First-principles data

r²SCAN+U run on rhombohedral CaCeAlSiO6 [R3, #146], H_i (remark: may include the filling of a band) finished: binding energy of a single interstitial H atom = -3.79 eV
r2SCAN run on monoclinic ScHf3TiMoN6 [C2, #5], H_i finished: binding energy of a single interstitial H atom = -1.63 eV, relaxation volume of one H interstitial = 3.7 Å3, change in the cell's net magnetic moment due to a single hydrogen interstitial = 0.23 Bohr magnetons
r2SCAN run on AlB2P3 [Cc], interstitial H finished: binding energy of a single interstitial H atom = -1.24 eV, relaxation volume of one H interstitial = 7.9 Å3, change in the cell's net magnetic moment due to a single hydrogen interstitial = 1 Bohr magnetons
r2SCAN run on NdRu2P2 [I4/mmm], interstitial H (remark: 4f moments left out) finished: binding energy of a single interstitial H atom = -0.56 eV, relaxation volume of one H interstitial = 7.0 Å3, change in the cell's net magnetic moment due to a single hydrogen interstitial = 0.00 Bohr magnetons
r2SCAN run on Ge3Ir2Te3 [R-3], interstitial H (remark: may include the filling of a band) finished: binding energy of a single interstitial H atom = -1.11 eV
r2SCAN run on orthorhombic Sc2ZrCo [Pnma, #62], H_i finished: binding energy of a single interstitial H atom = 0.76 eV, relaxation volume of one H interstitial = 0.5 Å3, change in the cell's net magnetic moment due to a single hydrogen interstitial = 1.61 Bohr magnetons
r2SCAN run on cubic ordered Sc0.75In0.25N [Pm-3m, #221], H_i (remark: may include the filling of a band) finished: binding energy of a single interstitial H atom = -1.36 eV
r²SCAN+rVV10 run on ZrTe4 [P4/mcc], interstitial H finished: binding energy of a single interstitial H atom = -0.81 eV, relaxation volume of one H interstitial = 2.2 Å3, change in the cell's net magnetic moment due to a single hydrogen interstitial = 0.00 Bohr magnetons
r²SCAN+U run on cubic Mg3MnO4 [Pm-3m, #221], H_i finished: binding energy of a single interstitial H atom = -3.22 eV, relaxation volume of one H interstitial = 3.9 Å3, change in the cell's net magnetic moment due to a single hydrogen interstitial = 1 Bohr magnetons
r2SCAN run on hexagonal Be3AlN3 [P63/mmc, #194], H_i finished: binding energy of a single interstitial H atom = -3.63 eV
r2SCAN run on BeWN2 [R3m], interstitial H (remark: may include the filling of a band) finished: binding energy of a single interstitial H atom = -2.78 eV
r2SCAN run on tetragonal Ti2CoNiSb2 [P-4m2, #115], H_i (remark: in a cell of 12 atoms) finished: binding energy of a single interstitial H atom = -0.72 eV, relaxation volume of one H interstitial = 2.4 Å3
r2SCAN run on cubic ZrMnNi4 [F-43m, #216], H_i finished: binding energy of a single interstitial H atom = -0.20 eV, relaxation volume of one H interstitial = 2.6 Å3, change in the cell's net magnetic moment due to a single hydrogen interstitial = -0.47 Bohr magnetons, loss of net moment upon insertion of a single hydrogen atom = 0.47 Bohr magnetons
r2SCAN run on cubic PtInSn [F-43m, #216], H_i finished: binding energy of a single interstitial H atom = -0.80 eV, relaxation volume of one H interstitial = 4.5 Å3, change in the cell's net magnetic moment due to a single hydrogen interstitial = 0.00 Bohr magnetons
r2SCAN run on hexagonal Zr3Ir3SiP2 [P-62m, #189], H_i finished: binding energy of a single interstitial H atom = -0.90 eV, relaxation volume of one H interstitial = 3.1 Å3, change in the cell's net magnetic moment due to a single hydrogen interstitial = -1.2 Bohr magnetons
r2SCAN run on trigonal ScMg2 [P-3m1, #164], H_i finished: binding energy of a single interstitial H atom = 1.04 eV, relaxation volume of one H interstitial = 3.4 Å3, change in the cell's net magnetic moment due to a single hydrogen interstitial = -1.28 Bohr magnetons